DFT results

vdW-DF2 run on tetragonal MnFe2ZnN (P4/mmm), neutral antisite Mn on the Zn sublattice, 30-atom host supercell, chemical potentials taken from the elemental phases (remark: doubtful: it includes the strain energy of another functional's geometry) finished: defect formation enthalpy ΔHf = 0.8 eV
PET-OMat-S (machine-learned potential) run on tetragonal MgAg2GeSe4 (I-4) finished: formation energy per atom = -0.5 eV/atom